At the PBEsol+DMFT at 600 K with a fixed double counting level, Lu2Fe3Si4 in No. 63 (double counting: fixed, bands: pbesol, kelvin: 600) shows a relative DMFT spectral weight of the magnetic ions at the poorer gap edge (taken as 0 for no gap or a gap set by a wide band) of 0.00 %.
According to DFT-HSE06, ZnGaAlAs2Se in No. 156 has a calculated band-gap energy of 1.84 eV.
According to r2SCAN+rVV10, Sr3PbPo3Te in No. 221 has an E_form of -1.47 eV/atom.
According to DFT-r2SCAN, Sr5GeP2 in Pna21 has an E_form of -1.00 eV/atom.
According to r2SCAN+rVV10, InSbSiSe5 in P21/c has a volume of 28.4 Å3/atom.
At the r2SCAN+rVV10 level, MgV2S4 in No. 227 shows a volume of 19.0 Å3/atom.
According to linear response in PBEsol, Co2Ti4N3 in No. 123 has a λe-ph of 0.50.
At the DFT-r2SCAN level, Cu2C in No. 166 shows a volume of 10.9 Å3/atom.
As measured, TaO2 (tetragonal, P42/mnm) has a density of 10 g/cm³ (298 K). At the r2SCAN+rVV10 level, TaO2 in No. 14 shows a calculated density of 10.18 g/cm³, a decomposition energy (negative if stable) of 39 meV/atom and a crystal binding energy relative to isolated atoms of 7.58 eV/atom.
According to r2SCAN+rVV10, GaAlSbSe in No. 164 (orbitals: Al Ga Sb Se) has a monolayer ionization potential of 4.07 eV, a vacuum level difference across the freestanding monolayer of 0.00 eV, a calculated Eg(monolayer) − Eg(bulk) of 0.00 eV, a net magnetic moment per unit area of a freestanding monolayer of 0 μB per nm² and an energy cost of exfoliation per unit area (ΔE_exf) of 15.2 meV/Å^2.
According to DFT-r2SCAN, Ge2NbO6 in P21/c has an E_form of -2.14 eV/atom.
At the DFT-r2SCAN level, MoNi in No. 129 shows a bulk modulus K of 247 GPa.